Calculated properties

a (100)-oriented NiP<sub>2</sub>Y surface [I-4m2, No. 119] (3.8 Å film) was studied in HSE06 hybrid DFT, where its calculated electronic band gap equals 0.0 eV.

a (100)-oriented Ag<sub>6</sub>MgPd<sub>2</sub> surface [C2/m, No. 12] (11.5 Å film) was studied in r2SCAN meta-GGA, where its mean nearest-neighbour (NN) spacing equals 2.803 Å, its slab thickness between the outermost nuclei equals 10.75 Å and its smallest interatomic separation equals 2.773 Å.

Within r2SCAN meta-GGA, a (010)-oriented CaLa<sub>2</sub>PdPt<sub>2</sub>Sn<sub>3</sub> surface [Amm2, No. 38] (13.1 Å film) is found to have a vacuum work function of 2.7 eV.

Within MS0, a neutral Si vacancy (5-fold site) in Ba2Al4Si3Ge [P-4m2] (30-atom cell, from the pure elements) (remark: doubtful: it includes the strain energy of another functional's geometry) is found to have a defect formation energy of 2.1 eV.

PSSb<sub>2</sub>Sc<sub>4</sub> [Cmmm, No. 65] was studied in HSE06 hybrid DFT, where its DOS within ~0.4 eV of E<sub>F</sub> equals 0.258 states/eV per atom, its Hill-averaged shear modulus G<sub>H</sub> equals 52.10 GPa, its isotropic Young's modulus in the Voigt–Reuss–Hill (VRH) scheme equals 129.2 GPa, its highest zone-center phonon frequency of the computed cell equals 300.9 cm^-1, its energy relative to the composition-weighted average of Sc<sub>4</sub>Sb<sub>3</sub>S and Sc<sub>4</sub>P<sub>3</sub>S in their Cmmm forms equals 86.61 meV per atom and its Hill-averaged Poisson ratio equals 0.240.

Se substituting for O (site 2 of 4) in BiIO4 [Pca21] (1 in 16) was studied in rVV10, where its calculated maximum bandgap in the neighbourhood of the Fermi energy equals 1.656 eV and its calculated energy gap between occupied and unoccupied states equals 1.656 eV. In the lab, undoped BiIO4 (Pca21) shows an optical gap of 3.17 eV (powder, indirect, hydrothermal 72 h, 52 nm crystallites, diffuse reflectance Tauc plot).

Within GGA-PBEsol, a Ti<sub>V</sub> center in trirutile O<sub>6</sub>Ta<sub>2</sub>V (1 in 4) (remark: not the ground state; doubtful: the moment doesn't fit the electron count, so bands are partly filled on this k-mesh) is found to have a total magnetic moment per cell of 9.637 μB and a largest single-site spin moment (m<sub>max</sub>) of 1.895 μB.

Within DFT-LDA, the (101) surface of V3Mo2Rh [P4/mmm] (11.5 Å film) is found to have a vacuum work function of 3.5 eV.

Within GGA-PBEsol, CoRh<sub>3</sub>Sc<sub>2</sub>Sn<sub>2</sub> [Fmmm, No. 69] is found to have a polycrystalline P-wave velocity of 5.213 km s⁻¹, a transverse sound velocity v<sub>t</sub> of the polycrystalline aggregate of 2.587 km s⁻¹ and a θ<sub>D</sub>^el of 344.5 K.

Within r2SCAN meta-GGA, a Zr<sub>Sc</sub><sup>0</sup> center in Al<sub>5</sub>Sc<sub>2</sub>Zr [I4/mmm, No. 139] (32-atom cell) is found to have a DOS within ~0.4 eV of E<sub>F</sub> of 0.460 states/eV per atom.

Within GGA-PBEsol, a neutral Ir vacancy (site 3 of 3) in Sr2Ir4InSb3 [P-4m2] (40-atom cell, from the pure elements) is found to have a defect formation energy of 0.3 eV.

The (110) surface of Pt2NiAg [P4/mmm] (3.9 Å film) was studied in PBEsol+DMFT, where its calculated electronic band gap equals 0.0 eV.